Computed values

tetragonal TiNiCu2 (I4/mmm, No. 139), (111) slab, no spin | DFT (r2SCAN) | surface energy σ: 2.10 J/m2
trigonal AgHfTi2S6 (P-31m, No. 162), (0001) slab | DFT (r2SCAN) | surface energy σ: 0.31 J/m2
orthorhombic NbW2B (Pmmn, No. 59), (110) slab | DFT (r2SCAN) | surface energy σ: 3.39 J/m2
rhombohedral Hf2N (R-3m, No. 166), (10-14) slab | DFT (r2SCAN) | surface energy σ: 1.70 J/m2
monoclinic Nb3Si5As (C2, No. 5), (100) slab | r²SCAN+rVV10 | surface energy σ: 2.11 J/m2
ScTi2Tc4 (R-3m), (01-18) surface | DFT (r2SCAN) | surface energy σ: 2.81 J/m2
Mg14Cd6Zn14TeSe35 (Cm), (201) surface | DFT (r2SCAN) (remark: may be polar) | surface energy σ: 0.49 J/m2
cubic Y4Ge3 (I-43d, No. 220), (310) slab | DFT (r2SCAN) | surface energy σ: 1.34 J/m2
tetragonal Nb3MoTe2 (P4mm, No. 99), (001) slab | r²SCAN+rVV10 | surface energy σ: 0.25 J/m2
CeNi3 (P63/mmc), (10-10) surface, no spin | r²SCAN+rVV10 | surface energy σ: 1.83 J/m2
LiCuBeSnS4 (I-4), (110) surface | DFT (r2SCAN) (remark: may be polar) | surface energy σ: 0.67 J/m2
orthorhombic Ca3Mg21Mn4O32 (Cmmm, No. 65), (110) slab | DFT (r2SCAN) | surface energy σ: 1.00 J/m2
orthorhombic KYZnTe3 (Cmcm, No. 63), (010) slab | r²SCAN+rVV10 | surface energy σ: 0.28 J/m2
orthorhombic Cs6TaO4 (C2221, No. 20), (110) slab | r²SCAN+rVV10 (remark: perhaps lowered by a distortion) | surface energy σ: 0.08 J/m2
orthorhombic NbVO5 (Pnma, No. 62), (100) slab | DFT (r2SCAN) | surface energy σ: 0.47 J/m2
Ru2PtGa3 (Cmmm), (131) surface | DFT (r2SCAN) | surface energy σ: 1.67 J/m2
CrVO4-type VPO4 (Cmcm, No. 63), (111) slab | DFT (r2SCAN) | surface energy σ: 1.07 J/m2
hexagonal Pd6In2B (P63mc, No. 186), (10-11) slab | DFT (PBEsol) | surface energy σ: 1.49 J/m2
tetragonal Pd2AuAl (P4/mmm, No. 123), (001) slab | DFT (r2SCAN) | surface energy σ: 1.28 J/m2
cubic PdCdSb (F-43m, No. 216), (110) slab | DFT (r2SCAN) | surface energy σ: 0.79 J/m2
rhombohedral Rh3Te8 (R-3, No. 148), (11-20) slab | r²SCAN+rVV10 | surface energy σ: 0.80 J/m2
D019 WCo3 (P63/mmc, No. 194), (10-11) slab | DFT (r2SCAN) | surface energy σ: 3.15 J/m2
orthorhombic Ta3Be2Si (Pnma, No. 62), (010) slab | DFT (r2SCAN) | surface energy σ: 3.01 J/m2
tetragonal VW4Ge2Si (I4/mcm, No. 140), (411) slab | DFT (r2SCAN) | surface energy σ: 2.32 J/m2